Simulation summary

compound & symmetry & method & ΔE$_f$ [eV per atom] \\
\hline
PdGeTeO$_6$ & P312, #149 & r²SCAN & -1.12 \\
TiWFe$_4$Al$_2$ & R3m, #160 & r²SCAN & -0.14 \\
Nb$_3$N$_5$ & Cmcm, #63 & r²SCAN & -1.07 \\
Nb$_7$S$_2$ & I4/mmm, #139 & r2SCAN+D4 & -0.53 \\
Be5Si3P6Te2 & I-43m & HSE & -0.44 \\
Cs$_2$Li$_6$HfTe$_6$ & R-3, #148 & r2SCAN+rVV10 & -1.09 \\
KCu$_4$S$_3$ & P4/mmm, #123 & r²SCAN & -0.52 \\
Ca$_3$Zn$_4$ & Immm, #71 & r²SCAN & -0.26 \\
Ga$_4$Sb$_3$S$_4$ & P312, #149 & r2SCAN+D4 & -0.53 \\
CsSc$_2$ThTe$_2$ & P4/mmm, #123 & r²SCAN & -0.95 \\
KTaSe3 & Pnma & r²SCAN & -1.10 \\
V$_2$W$_3$Sn & P4/nmm, #129 & r²SCAN & 0.01 \\
Bi$_2$Te$_3$O$_{12}$ & P-3m1, #164 & r²SCAN & -1.10 \\
Na$_2$Co$_3$Fe$_3$Se$_6$ & P3, #143 & r²SCAN & -0.50 \\
CuGa$_7$Al$_7$BiAs$_{16}$ & C2, #5 & HSE & -0.41 \\
LiTiWSbO$_8$ & P-42$_1$m, #113 & r²SCAN & -2.36 \\